Simulation summary

amorphous indium gallium zinc oxide with an atomic ratio of In:Ga:Zn = 1:2:1, O atom (bonded to 2 Ga and 2 Zn; 3.81 Å from the defect) at interstitial H (charge -1; as a hydroxyl; nearest metals Zn at 2.3 Å, Zn at 2.4 Å, Ga at 2.6 Å, Zn at 2.8 Å and Ga at 3.1 Å) by r2SCAN (remark: such values missed their lab check; a learned potential made the glass; metals trap two of the electrons, and in HSE06 such forms are almost never as stable as charge +1; the sign means little, as η is near 1) -> quadrupole coupling C_Q of ¹⁷O 2.16 MHz, field-gradient asymmetry η 0.96
indium zinc oxide (amorphous, 5 In per 1 Zn), O atom (bonded to 2 In and 2 Zn at 2.09 to 2.17 Å), quenched structure 3, no defects by r²SCAN with semicore states (remark: such values missed their lab check; a learned potential made the glass) -> quadrupole coupling C_Q of ¹⁷O 3.07 MHz
amorphous indium gallium zinc oxide with an atomic ratio of In:Ga:Zn = 1:3:2, O atom (bonded to 1 In and 2 Zn; 2.63 Å from the defect) at an O vacancy (charge +2; the missing O was bonded to 1 In and 2 Ga; nearest metals Ga at 2.4 Å, In at 2.5 Å, Ga at 2.5 Å, Zn at 2.9 Å and Zn at 3.3 Å) by LAK on r²SCAN geometries (remark: such values missed their lab check; a learned potential made the glass) -> quadrupole coupling C_Q of ¹⁷O 4.18 MHz
gallium zinc oxide (amorphous, 2 Ga per 1 Zn), O atom (bonded to 3 Ga; 3.85 Å from the defect) at interstitial H (charge -1; as H on metal; nearest metals Ga at 1.6 Å, Ga at 2.0 Å, Ga at 2.5 Å, Ga at 3.1 Å and Zn at 3.4 Å) by HSE06 on r²SCAN geometries (remark: such values missed their lab check; a learned potential made the glass; usually not the lowest form at this charge) -> quadrupole coupling C_Q of ¹⁷O 5.96 MHz
amorphous indium gallium zinc oxide with an atomic ratio of In:Ga:Zn = 2:1:2, O atom (bonded to 3 In and 1 Zn; 3.72 Å from the defect) at an O vacancy holding one H (charge -1; as H on metal; the missing O was bonded to 2 In and 2 Zn; nearest metals In at 2.0 Å, Zn at 2.0 Å, In at 2.1 Å, Zn at 2.3 Å and Ga at 3.4 Å) by HSE06 on r²SCAN geometries (remark: such values missed their lab check; a learned potential made the glass; it may ionize in a larger cell; metals trap two of the electrons, and in HSE06 such forms are almost never as stable as charge +1) -> quadrupole coupling C_Q of ¹⁷O 2.52 MHz
amorphous indium gallium zinc oxide with an atomic ratio of In:Ga:Zn = 3:1:2, O atom (bonded to 3 In and 1 Zn; 2.86 Å from the defect) at interstitial H (charge -1; as H on metal; nearest metals In at 1.8 Å, Zn at 2.0 Å, Ga at 2.7 Å, In at 2.8 Å and Zn at 2.9 Å) by HSE06 on r²SCAN geometries (remark: such values missed their lab check; a learned potential made the glass; usually not the lowest form at this charge; includes a lasting rearrangement of the glass) -> quadrupole coupling C_Q of ¹⁷O 1.74 MHz
indium zinc oxide (amorphous, 2 In per 1 Zn), O atom (bonded to 2 In and 1 Zn; 2.77 Å from the defect) at an O vacancy (charge +2; the missing O was bonded to 3 In and 1 Zn; nearest metals In at 2.3 Å, Zn at 2.4 Å, In at 2.7 Å, In at 2.8 Å and In at 3.0 Å) by HSE06 on r²SCAN geometries (remark: such values missed their lab check; a learned potential made the glass; includes a lasting rearrangement of the glass) -> quadrupole coupling C_Q of ¹⁷O 3.52 MHz
indium gallium oxide (amorphous, 1 In per 5 Ga), O atom (bonded to 1 In and 2 Ga; 3.59 Å from the defect) at an O vacancy with one H 2.8 Å away (charge -1; as H on metal; the missing O was bonded to 3 Ga; the metals nearest to the vacant site are Ga at 1.5 Å, Ga at 1.7 Å, Ga at 2.2 Å, Ga at 3.2 Å and Ga at 3.3 Å) by LAK on r²SCAN geometries (remark: such values missed their lab check; a learned potential made the glass; metals trap two of the electrons, and in HSE06 such forms are almost never as stable as charge +1) -> quadrupole coupling C_Q of ¹⁷O 4.11 MHz
amorphous indium gallium zinc oxide with an atomic ratio of In:Ga:Zn = 2:3:1, O atom (bonded to 1 In, 1 Ga and 1 Zn at 1.85 to 2.11 Å), quenched structure 7, no defects by LAK on r²SCAN geometries (remark: such values missed their lab check; a learned potential made the glass) -> quadrupole coupling C_Q of ¹⁷O 3.66 MHz
indium gallium oxide (amorphous, 1 In per 2 Ga), O atom (bonded to 3 Ga at 1.86 to 2.06 Å), quenched structure 7, no defects by LAK on r²SCAN geometries (remark: such values missed their lab check; a learned potential made the glass; the sign means little, as η is near 1) -> quadrupole coupling C_Q of ¹⁷O 4.20 MHz
amorphous indium gallium zinc oxide with an atomic ratio of In:Ga:Zn = 2:1:3, O atom (bonded to 1 Ga and 3 Zn at 1.89 to 2.18 Å), quenched structure 5, no defects by r²SCAN with semicore states (remark: such values missed their lab check; a learned potential made the glass; the sign means little, as η is near 1) -> quadrupole coupling C_Q of ¹⁷O -1.11 MHz
amorphous indium gallium zinc oxide with an atomic ratio of In:Ga:Zn = 5:1:3, O atom (bonded to 3 In and 2 Zn; to 2 In and 2 Zn without the defect; 2.80 Å from the defect) at an O vacancy with one H 3.7 Å away (charge +1; as H on metal; the missing O was bonded to 3 In and 1 Zn; the metals nearest to the vacant site are Zn at 1.6 Å, In at 2.1 Å, In at 2.6 Å, Zn at 3.0 Å and In at 3.0 Å) by LAK on r²SCAN geometries (remark: such values missed their lab check; a learned potential made the glass) -> quadrupole coupling C_Q of ¹⁷O -1.57 MHz
amorphous indium gallium zinc oxide with an atomic ratio of In:Ga:Zn = 1:1:2, O atom (bonded to 1 In, 1 Ga and 2 Zn; 2.99 Å from the defect) at an O vacancy holding one H (charge -1; as H on metal; the missing O was bonded to 2 In and 2 Zn; nearest metals Zn at 1.9 Å, In at 2.1 Å, Zn at 2.7 Å, In at 3.0 Å and Ga at 3.2 Å) by r2SCAN (remark: such values missed their lab check; a learned potential made the glass; metals trap two of the electrons, and in HSE06 such forms are almost never as stable as charge +1) -> quadrupole coupling C_Q of ¹⁷O 2.02 MHz, field-gradient asymmetry η 0.52
amorphous Ga-Zn oxide (Ga:Zn = 1:1), O atom (bonded to 2 Ga and 1 Zn; 2.41 Å from the defect) at interstitial H (charge -1; as a hydroxyl; nearest metals Zn at 2.4 Å, Zn at 2.5 Å, Ga at 2.6 Å, Ga at 2.8 Å and Zn at 3.0 Å) by LAK on r²SCAN geometries (remark: such values missed their lab check; a learned potential made the glass; metals trap two of the electrons; includes a lasting rearrangement of the glass) -> quadrupole coupling C_Q of ¹⁷O 4.68 MHz
indium zinc oxide (amorphous, 1 In per 5 Zn), O atom (bonded to 4 Zn at 1.89 to 1.98 Å), quenched structure 4, no defects by LAK on r²SCAN geometries (remark: such values missed their lab check; a learned potential made the glass) -> quadrupole coupling C_Q of ¹⁷O -2.11 MHz
indium gallium oxide (amorphous, 3 In per 1 Ga), O atom (bonded to 3 In; 3.26 Å from the defect) at interstitial H (charge -1; as a hydroxyl; nearest metals Ga at 2.4 Å, In at 2.6 Å, In at 2.7 Å, In at 2.8 Å and In at 2.9 Å) by HSE06 on r²SCAN geometries (remark: such values missed their lab check; a learned potential made the glass; metals trap two of the electrons, and in HSE06 such forms are almost never as stable as charge +1; includes a lasting rearrangement of the glass; the sign means little, as η is near 1) -> quadrupole coupling C_Q of ¹⁷O 5.10 MHz
amorphous In-Ga oxide (In:Ga = 2:1), O atom (bonded to 3 In and 1 Ga; 3.31 Å from the defect) at interstitial H (charge +1; as a hydroxyl; nearest metals Ga at 2.4 Å, In at 2.6 Å, Ga at 2.9 Å, In at 2.9 Å and In at 3.1 Å) by LAK on r²SCAN geometries (remark: such values missed their lab check; a learned potential made the glass; the sign means little, as η is near 1) -> quadrupole coupling C_Q of ¹⁷O -2.08 MHz
amorphous indium gallium zinc oxide with an atomic ratio of In:Ga:Zn = 1:4:1, O atom (bonded to 2 In and 1 Ga at 1.82 to 2.12 Å), quenched structure 8, no defects by LAK on r²SCAN geometries (remark: such values missed their lab check; a learned potential made the glass) -> quadrupole coupling C_Q of ¹⁷O 4.67 MHz
indium gallium oxide (amorphous, 1 In per 1 Ga), O atom (bonded to 1 In and 3 Ga; 3.90 Å from the defect) at interstitial H (charge +1; as a hydroxyl; nearest metals Ga at 2.4 Å, In at 2.6 Å, In at 2.6 Å, In at 2.7 Å and In at 2.9 Å) by r2SCAN (remark: such values missed their lab check; a learned potential made the glass) -> quadrupole coupling C_Q of ¹⁷O 3.40 MHz, field-gradient asymmetry η 0.40
amorphous indium gallium zinc oxide with an atomic ratio of In:Ga:Zn = 3:2:1, O atom (bonded to 2 In and 1 Ga; 2.88 Å from the defect) at interstitial H (charge -1; as H on metal; nearest metals Zn at 1.8 Å, In at 1.9 Å, Ga at 2.6 Å, Ga at 3.0 Å and In at 3.0 Å) by LAK on r²SCAN geometries (remark: such values missed their lab check; a learned potential made the glass; usually not the lowest form at this charge) -> quadrupole coupling C_Q of ¹⁷O 4.52 MHz
amorphous In-Zn oxide (In:Zn = 1:1), O atom (bonded to 2 In and 2 Zn; 3.10 Å from the defect) at an O vacancy (charge 0; the missing O was bonded to 1 In and 2 Zn; nearest metals Zn at 1.4 Å, Zn at 1.7 Å, In at 1.9 Å, Zn at 3.4 Å and Zn at 3.5 Å) by HSE06 on r²SCAN geometries (remark: such values missed their lab check; a learned potential made the glass) -> quadrupole coupling C_Q of ¹⁷O 1.88 MHz
amorphous indium gallium zinc oxide with an atomic ratio of In:Ga:Zn = 3:1:1, O atom (bonded to 3 In; 3.81 Å from the defect) at an O vacancy holding one H (charge +1; as H on metal; the missing O was bonded to 4 In; nearest metals In at 2.1 Å, In at 2.2 Å, In at 2.6 Å, In at 2.6 Å and In at 3.7 Å) by r2SCAN (remark: such values missed their lab check; a learned potential made the glass) -> quadrupole coupling C_Q of ¹⁷O 5.49 MHz, field-gradient asymmetry η 0.36
amorphous indium gallium zinc oxide with an atomic ratio of In:Ga:Zn = 1:3:6, O atom (bonded to 4 Zn; to 3 Zn without the defect; 2.78 Å from the defect) at an O vacancy holding one H (charge -1; as H on metal; the missing O was bonded to 1 Ga and 3 Zn; nearest metals Zn at 1.7 Å, Ga at 1.8 Å, Zn at 2.1 Å, Zn at 2.1 Å and Ga at 3.4 Å) by HSE06 on r²SCAN geometries (remark: such values missed their lab check; a learned potential made the glass; it may ionize in a larger cell; metals trap two of the electrons, and in HSE06 such forms are almost never as stable as charge +1) -> quadrupole coupling C_Q of ¹⁷O 2.13 MHz
amorphous Ga2O3, O atom (bonded to 3 Ga; 2.92 Å from the defect) at an O vacancy (charge 0; the missing O was bonded to 4 Ga; nearest metals Ga at 2.0 Å, Ga at 2.1 Å, Ga at 2.3 Å, Ga at 2.3 Å and Ga at 3.1 Å) by LAK on r²SCAN geometries (remark: such values missed their lab check; a learned potential made the glass) -> quadrupole coupling C_Q of ¹⁷O 5.44 MHz
indium zinc oxide (amorphous, 1 In per 2 Zn), O atom (bonded to 1 In and 3 Zn; 2.99 Å from the defect) at an O vacancy with one H 2.6 Å away (charge -1; as H on metal; the missing O was bonded to 2 In and 1 Zn; the metals nearest to the vacant site are Zn at 1.7 Å, In at 1.7 Å, In at 1.9 Å, In at 3.2 Å and Zn at 3.7 Å) by LAK on r²SCAN geometries (remark: such values missed their lab check; a learned potential made the glass; metals trap two of the electrons, and in HSE06 such forms are almost never as stable as charge +1) -> quadrupole coupling C_Q of ¹⁷O -2.32 MHz
gallium zinc oxide (amorphous, 5 Ga per 1 Zn), O atom (bonded to 3 Ga; to 2 Ga and 1 Zn without the defect; 2.82 Å from the defect) at an O vacancy holding one H (charge +1; as H on metal; the missing O was bonded to 3 Ga and 1 Zn; nearest metals Ga at 1.7 Å, Ga at 2.1 Å, Ga at 2.3 Å, Zn at 2.8 Å and Ga at 3.5 Å) by r2SCAN (remark: such values missed their lab check; a learned potential made the glass) -> quadrupole coupling C_Q of ¹⁷O 4.96 MHz, field-gradient asymmetry η 0.67
amorphous InGaZnO4 (cooled at 3 K/ps), O atom (bonded to 2 In, 1 Ga and 1 Zn; 2.73 Å from the defect) at interstitial H (charge +1; as a hydroxyl; nearest metals Zn at 2.3 Å, Zn at 2.4 Å, Zn at 2.5 Å, Ga at 2.6 Å and In at 2.9 Å) by LAK on r²SCAN geometries (remark: such values missed their lab check; a learned potential made the glass; includes a lasting rearrangement of the glass) -> quadrupole coupling C_Q of ¹⁷O 3.00 MHz
amorphous indium gallium zinc oxide with an atomic ratio of In:Ga:Zn = 5:1:6, O atom (bonded to 4 In; 3.08 Å from the defect) at an O vacancy holding two H (charge 0; as two H on metals; the missing O was bonded to 1 In and 2 Zn; nearest metals Zn at 1.9 Å, In at 2.1 Å, Zn at 2.1 Å, Zn at 2.8 Å and Zn at 3.0 Å) by r2SCAN (remark: such values missed their lab check; a learned potential made the glass; includes a lasting rearrangement of the glass) -> quadrupole coupling C_Q of ¹⁷O -1.95 MHz, field-gradient asymmetry η 0.41
amorphous Ga-Zn oxide (Ga:Zn = 1:5), O atom (bonded to 4 Zn; 3.96 Å from the defect) at interstitial H (charge -1; as H on metal; nearest metals Zn at 1.7 Å, Zn at 1.8 Å, Zn at 2.8 Å, Zn at 3.3 Å and Zn at 3.4 Å) by r2SCAN (remark: such values missed their lab check; a learned potential made the glass; usually not the lowest form at this charge) -> quadrupole coupling C_Q of ¹⁷O -2.37 MHz, field-gradient asymmetry η 0.34
amorphous indium gallium zinc oxide with an atomic ratio of In:Ga:Zn = 4:1:1, O atom (bonded to 1 In, 1 Ga and 1 Zn; 2.94 Å from the defect) at an O vacancy (charge +2; the missing O was bonded to 2 In and 1 Zn; nearest metals Zn at 1.9 Å, In at 1.9 Å, In at 2.3 Å, In at 3.1 Å and In at 3.2 Å) by r2SCAN (remark: such values missed their lab check; a learned potential made the glass) -> quadrupole coupling C_Q of ¹⁷O 5.91 MHz, field-gradient asymmetry η 0.04
amorphous In-Zn oxide (In:Zn = 1:3), O atom (bonded to 2 In and 2 Zn; 2.52 Å from the defect) at an O vacancy (charge +2; the missing O was bonded to 1 In and 4 Zn; nearest metals Zn at 2.0 Å, Zn at 2.1 Å, Zn at 2.3 Å, In at 2.4 Å and Zn at 3.0 Å) by HSE06 on r²SCAN geometries (remark: such values missed their lab check; a learned potential made the glass; includes a lasting rearrangement of the glass) -> quadrupole coupling C_Q of ¹⁷O 2.80 MHz
amorphous indium gallium zinc oxide with an atomic ratio of In:Ga:Zn = 1:1:4, O atom (bonded to 1 In and 3 Zn; 2.81 Å from the defect) at interstitial H (charge +1; as a hydroxyl; nearest metals Zn at 2.4 Å, Zn at 2.4 Å, Zn at 2.4 Å, Zn at 2.6 Å and In at 2.7 Å) by LAK on r²SCAN geometries (remark: such values missed their lab check; a learned potential made the glass; includes a lasting rearrangement of the glass) -> quadrupole coupling C_Q of ¹⁷O 3.08 MHz